With r²SCAN+rVV10, we obtain for monoclinic PdSiTe₄ (#12) a unscreened plasma energy of free electrons of 1.71 eV, a least unscreened plasma energy over polarisations of 1.64 eV, a lowest plasmon of 17.66 eV, a sunlight absorbed by an opaque piece of 46 %, a daylight through a 10 nm film of 23 % and a width of hyperbolic range of 0.00 eV.
With r2SCAN, we obtain for orthorhombic Fe₅Al₃ (#65) a unscreened plasma energy of free electrons of 5.23 eV, a least unscreened plasma energy over polarisations of 4.87 eV, a lowest plasmon of 18.69 eV, a sunlight absorbed by an opaque piece of 41 %, a daylight through a 10 nm film of 26 % and a width of hyperbolic range of 0.00 eV.